DFT results

* CaAgSb (Pnma, #62), C_Sb defect: r²SCAN with HSE06 band edges transition level above valence band (0/-1) 0.01 eV, transition level below conduction band (0/-1) 0.41 eV
* monoclinic ZrO2 (P2_1/c, #14), Al_Zr–N_O pair: PBE0 (remark: Al_Zr–N_O(+4) has rearranged away from the named sites) transition level above valence band (+4/+3) 1.46 eV
* β-InSe, Sb_Se defect, in the growth limit that most favours this defect: r²SCAN+rVV10 with HSE06 band edges formation energy with Fermi level in mid gap 0.98 eV
* zinc-blende GaAs (F-43m), Ga on As's site next to Mg on Ga's site: r²SCAN transition level above valence band (+3/0) -0.25 eV, transition level above valence band (0/-1) 0.14 eV, transition level above valence band (-1/-2) 1.00 eV